DFT results

| formula | space group | system | functional | remark | result |
|---|---|---|---|---|---|
| Sc6As2Te3Se | C2/m | neutral Sc vacancy (next to 1 As, 2 Se and 3 Te), 36-atom cell, from the pure elements | HSE06 hybrid DFT | doubtful: it includes the strain energy of another functional's geometry | formation energy 0.86 eV |
| keatite (SiO2) | - | Ga_Si (site 1 of 2), 1 in 12 | AM05 | - | total spin magnetic moment of the cell 1 Bohr magnetons; maximum local spin moment 0.154 Bohr magnetons |
| Ga3NAs2 | C2221 | V_Ga^× (next to 1 N), 24-atom cell, from the pure elements | DFT-LDA | doubtful: it includes the strain energy of another functional's geometry | formation energy 2.77 eV |
| Nb4ZnSi | P4/mcc | (101) surface, 7.8 Å film | OFR2 | - | workfunction 3.98 eV |